First-principles data

The etch step Br2(g) → Br (near the surface, with no covalent bond to it) + Br (on its neighbour Si), with none of the surface's bonds parted, where Br isn't free, but shares its unpaired electron with Br, 2.9 Å away (the first reaction of Br2 near the Si-Si back bond of (*Si)2(*SiBr)SiBr) on Si(100)-(2×1) passivated with one Br per dimer atom (two per dimer) (lateral cell area of 1.18 nm²) was studied in transition-state theory on rev-vdW-DF2//r2SCAN+rVV10 (remark: r2SCAN+rVV10 missed its lab check on barriers; a higher saddle may lie on the way; a lower path may exist; a spin crossing wasn't calculated; a structure isn't fully relaxed; another bond may react more easily; the saddle may be that of another motion), where its log10 of the reaction rate per free site (s⁻¹) from the gas at 1 Torr and 25 °C equals -18.5, its log10 of the reaction rate per free site (s⁻¹) from the gas at 1 Torr and 250 °C equals -9.4, its log10 of the reaction rate per free site (s⁻¹) from the gas at 1 Torr and 600 °C equals -4.3, its log10 of the surface reaction rate constant in s⁻¹ at 25 °C, from the adsorbed state equals -11.6 and its log10 of the surface reaction rate constant in s⁻¹ at 250 °C, from the adsorbed state equals -1.1.